Calculated properties

AgIn2BiTe2 (I-4m2) was studied in DFT (r2SCAN), where its Voigt–Reuss–Hill shear modulus equals 14.74 GPa, its isotropic Young's modulus in the Voigt–Reuss–Hill (VRH) scheme equals 39.30 GPa, its elastic stiffness c11 equals 63.99 GPa, its elastic stiffness c12 equals 21.33 GPa, its elastic stiffness c13 equals 32.88 GPa and its elastic stiffness c33 equals 50.93 GPa.

Ba3Pd7In2 (C2/m) was studied in PET-MAD-S 1.6 (machine-learned potential), where its Voigt–Reuss–Hill shear modulus equals 26.17 GPa, its isotropic Young's modulus in the Voigt–Reuss–Hill (VRH) scheme equals 70.37 GPa, its Poisson's ratio (Hill) equals 0.344, its longitudinal acoustic velocity (polycrystalline average) equals 3.547 km s⁻¹, its polycrystalline transverse sound velocity equals 1.729 km s⁻¹ and its Debye temperature from elastic constants equals 206.6 K.